Simulation summary

r2SCAN gives a Ga atom (neighbours O at 1.85, 1.87 and 1.91 Å; H at 1.55 Å; nearest metal Ga at 3.09 Å; 1.55 Å from the defect) at interstitial H (charge -1; as H on metal; nearest metals Ga at 1.6 Å, Ga at 2.5 Å, Zn at 2.7 Å, Ga at 2.8 Å and Zn at 3.0 Å) in gallium zinc oxide (amorphous, 1 Ga per 1 Zn) (remark: such values missed their lab check; a learned potential made the glass; usually not the lowest form at this charge; includes a lasting rearrangement of the glass) a ⁷¹Ga quadrupolar coupling constant C_Q of -23.2 MHz and a quadrupolar asymmetry of 0.28.
transition-state theory on RPBE//r2SCAN+rVV10 predicts that the etch step SF6(g) → F (on 2 Ta) + 4 F (each on 3 Ta) + SF (on 4 Ta) (SF6 breaking its S-F bond) on bare Ta(110) surface (surface unit cell of 1.23 nm²) (remark: not checked against measurements) has a lg(r/s⁻¹) per free surface site at 250 °C, starting from the gas at a pressure of 1 Torr of -0.6 and a lg(r/s⁻¹) per free surface site at 600 °C, starting from the gas at a pressure of 1 Torr of 1.2.
ωB97X-D3(BJ) gives the gas-phase TS for protolytic formation of Rh(CH₃CH₂O)(CO)₂ from Rh(CH₂CHCH₂)(CO)₂ and CH₃CH₂OH with release of CH₃CHCH₂ (singlet reaction channel) a breaking Rh–C bond length of 2.26 Å, a Mayer bond index of the breaking Rh···C bond of 0.65, a breaking H–O bond length of 1.27 Å, a Mayer bond index of the breaking H···O bond of 0.35, an incipient Rh–O bond distance of 2.03 Å and a Mayer bond order of the incipient Rh···O bond of 0.40.
HSE06 ΔSCF on r2SCAN geometries gives a Ga atom (neighbours O at 1.81, 1.82, 1.85 and 1.88 Å; nearest metal Ga at 2.93 Å) in a-In–Ga–Zn–O with cation ratio In:Ga:Zn = 3:2:1 (sample 4, generated by quenching, no defect introduced) (remark: not checked against measurements; a learned potential made the glass) a Ga 2p XPS binding energy shift vs. the mean over Ga atoms in the defect-free film of -0.04 eV.